DFT results

r2SCAN+rVV10 predicts that CsLiSnAs₂ (C2/m, No. 12) has a distance to the next valence band of 0.23 eV.

r2SCAN+rVV10 gives LaGeSb (Cmcm) an absorption of a small sphere in water (400 to 700 nm) of 15 μm²/μm³ and an absorption of a small sphere in water (700 to 1350 nm) of 5.6 μm²/μm³.

r²SCAN predicts that Hf₂Ga₂Al₃ (C2/m, No. 12) (remark: metallic, and in good metals electrons carry most of the heat) has a bulk over shear modulus of 1.45, a longitudinal sound speed of 5.35 km/s, a transverse sound speed of 3.21 km/s, a mean sound speed of 3.55 km/s, a Debye temperature of 410 K and a minimum lattice thermal conductivity of 0.99 W/(m K).

r2SCAN+U gives LaAg2CuF8 (P-1) a plasma frequency of 0.73 eV, a rms Fermi velocity of 0.83 ×10⁵ m/s, a resistivity times mean free path of 80.7 ×10⁻¹⁶ Ω m², a lowest plasma frequency of 0.41 eV, a highest plasma frequency of 1.03 eV and a resistivity times mean free path along best axis of 42.5 ×10⁻¹⁶ Ω m².

r²SCAN gives LaCu₂SbAs (P4/nmm, No. 129) a states at Fermi level with spin-orbit coupling of 0.20 per eV per atom.

r2SCAN+rVV10 gives BaMnSn₂Se₄ (Cmcm, No. 63) a shear modulus of 15.2 GPa, a Young's modulus of 41.2 GPa, a Poisson ratio of 0.36, a density of 5.47 g/cm³, a hydrostatic bulk modulus of 47.4 GPa and a universal anisotropy index of 4.6.

r2SCAN+rVV10 predicts that Ag2AuSnSe4 (I-42m) has a shear modulus of 9.6 GPa, a Young's modulus of 27.2 GPa, a Poisson ratio of 0.42, a density of 6.63 g/cm³, a hydrostatic bulk modulus of 54.2 GPa and a universal anisotropy index of 2.1.

r²SCAN gives SrZrCu4Al2 (P-6m2) a reflectance (450 nm) of 52 %, a reflectance (550 nm) of 52 %, a reflectance (633 nm) of 49 % and a reflectance (650 nm) of 50 %.

r²SCAN gives Mg₃InSn₂ (C2/c, No. 15) a plasma frequency of 5.12 eV, a rms Fermi velocity of 8.90 ×10⁵ m/s, a resistivity times mean free path of 18.0 ×10⁻¹⁶ Ω m², a lowest plasma frequency of 4.02 eV, a highest plasma frequency of 6.43 eV and a resistivity times mean free path along best axis of 12.7 ×10⁻¹⁶ Ω m².

r2SCAN+U gives NiGa₂CrO₆ (C2/c, No. 15) an elastic constant (C11) of 292 GPa, an elastic constant (C12) of 116 GPa, an elastic constant (C13) of 126 GPa, an elastic constant (C22) of 261 GPa, an elastic constant (C23) of 136 GPa and an elastic constant (C33) of 330 GPa.

r²SCAN predicts that YPdAl₄ (Cmcm, No. 63) has a colour CIELAB (L*) of 81, a colour CIELAB (a*) of 1, a colour CIELAB (b*) of -1 and a colour CIELAB (C*) of 2.

r²SCAN predicts that HfV2 (I4122) has a mean Bader charge (Hf) of 0.93 e and a mean Bader charge (V) of -0.47 e.